ωB97X-D3(BJ) predicts that the transition state of the gas-phase ligand exchange TaF5 + In(CH3)3 → Ta(CH3)F4 + In(CH3)2F (singlet path, step 2 of 2) has a Ta–F separation for the bond that undergoes scission in the reaction of 2.06 Å, a Mayer bond order for the tantalum–fluorine bond that undergoes cleavage in the reaction of 0.52, an In–C separation for the bond that undergoes scission in the reaction of 2.96 Å, a Mayer bond order for the indium–carbon bond that undergoes cleavage in the reaction of 0.13, a d(Ta–C) for the bond formed by the reaction of 2.23 Å and a Mayer bond order for the tantalum–carbon bond established in the course of the reaction of 0.93.
ωB97X-D3(BJ) gives the vapor-phase ligand metathesis of TaH3F2 with BH3 giving TaH4F and BH2F a bond length r(Ta–F) (reactant 1, reacting bond) of 1.86 Å, a Mayer bond order (MBO) of the reactive Ta–F bond in the first reactant of 1.06, a Hirshfeld partial charge on the Ta atom of the first reactant of 0.73 e, a B–H bond length (reacting bond, second reactant) of 1.20 Å, a Mayer bond order (MBO) of the reactive B–H bond in the second reactant of 0.98 and a q_Hirshfeld(B) in reactant 2 of 0.18 e.